Task: estimate the r²SCAN on HSE06 geometries result for Si substituting for Al neighboring O substituting for N in 2H-AlN (charge +1, spin 1/2, about Cs symmetry, nucleus: Al with 4 N at 1.88 to 1.91 Å, 2.99 Å from the atom with the most spin, mean of 2 alike) (remark: this charge is never the stable one; the isotropic part lacks core polarization).
Answer: a_iso(²⁷Al) 6.44 MHz and ²⁷Al anisotropic hyperfine constant b (A∥ = a + 2b) 1.16 MHz